Simulation summary

Formula	Space group	System	Functional	Distance from Si to its nearest atom (in the bulk, charge -1) [Å]	Löwdin charge of Si (in the bulk, charge -1) [e]
InP	F-43m	Si substituting for P at the P core of a 30° Shockley partial, Burgers vector 1/6⟨112⟩, line along ⟨110⟩, glide plane (111), core structure: glide set, with its core atoms paired along the line, one defect per 16.7 Å of line	r2SCAN	2.53	-0.29